gas-phase reaction SiH3(OMe) → SiH3 + OMe
functional: a collision-limit estimate on CCSD(T)//PBE0-D3(BJ)
remark: not checked against measurements
log10 of an upper bound on the high-pressure rate constant in s⁻¹ at 200 °C: -32.8
log10 of an upper bound on the high-pressure rate constant in s⁻¹ at 300 °C: -24.0
log10 of an upper bound on the high-pressure rate constant in s⁻¹ at 400 °C: -17.7

isolated system of one neutral bromine atom and one neutral tantalum atom, lowest electronic state found, relative to the separated-atom limit
functional: scalar-relativistic Hartree-Fock
remark: not checked against measurements
two-body interaction energy at 0.8 Å separation: 524.4 eV
two-body interaction energy at 0.9 Å separation: 326.8 eV
two-body interaction energy at 1 Å separation: 209.0 eV

hydroxylated monoclinic HfO2(-111), with 2.3 terminal OH and 2.3 bridging OH per nm², I atom (in HHfI2O; bonded to Hf, and to Hf of the surface; accepting an H bond from O) of the adsorbed product of the step O-HfI3* + H2O → O-HfI2(OH)* + HI (earlier: HfI4 binds at O-H and loses I as HI), coverage 0.76 per nm²
functional: HSE06 ΔSCF on r2SCAN+rVV10 geometries
remark: not checked against measurements; the product may have lower forms
I 3d5/2 core-level shift (CLS) from the line of I bound to Hf in gas-phase HfI₄: -2.04 eV

non-crystalline Ta₂O₅, reaction Ta-O + NH3 → Ta-NH2 + H-O of one molecule with one Ta-O bond, for cleavage of one 2.04 Å bond selected for a low transition-state energy, where the attacked Ta has 6 O neighbors and the departing O has 2 Ta neighbors, with an Ta–O–Ta angle of 159°
functional: PBE0-D3(BJ) on r2SCAN+rVV10 geometries
remark: barely checked against measurements; a learned potential made the glass; other bonds change too; probably about 0.2 eV too low, to judge by coupled cluster on molecules; the search is unsure in glasses with a metal; the attacked bond doesn't fully break; a higher saddle may lie on the way
activation energy relative to the molecule's lowest-energy state next to the bond: 0.82 eV